Computed values

We ran DFT-HSE06 on In2Ga2AsSbP2 [Pm] (at 1 GPa) and found that its lowest optical phonon frequency at Γ (imaginary shown as negative) is 48.38 cm⁻¹.